a-InGaZnO4 (cooling rate 270 K/ps), Ga atom (bonded to 4 O; 2.55 Å from the defect) at interstitial H (charge -1; as a hydroxyl; nearest metals Zn at 2.4 Å, Ga at 2.4 Å, Ga at 2.5 Å, In at 2.7 Å and Zn at 2.7 Å); r2SCAN (remark: not checked against measurements; a learned potential made the glass; the structure isn't a minimum in HSE06; it may ionize in a larger cell; metals trap two of the electrons, and in HSE06 such forms are almost never as stable as charge +1; without the cell's charged background, about 0.2 eV higher per unit of positive charge; with the core hole its sign may differ); initial-state contribution to the Ga 1s binding energy shift from the average over Ga atoms in the defect-free film -0.24 eV; initial-state ΔBE(Ga 1s) vs. the same atom without the defect -0.10 eV
amorphous mixed oxide of indium, gallium and zinc in the atomic proportions 1:2:1, Ga atom (bonded to 4 O; 3.01 Å from the defect) at interstitial H (charge -1; as H on metal; nearest metals Ga at 1.5 Å, Ga at 2.7 Å, In at 2.8 Å, Ga at 3.0 Å and Ga at 3.0 Å); r2SCAN (remark: not checked against measurements; a learned potential made the glass; usually not the lowest form at this charge; includes a lasting rearrangement of the glass; without the cell's charged background, about 0.2 eV higher per unit of positive charge; with the core hole its sign may differ); initial-state contribution to the Ga 1s binding energy shift from the average over Ga atoms in the defect-free film 0.44 eV; initial-state ΔBE(Ga 1s) vs. the same atom without the defect 0.07 eV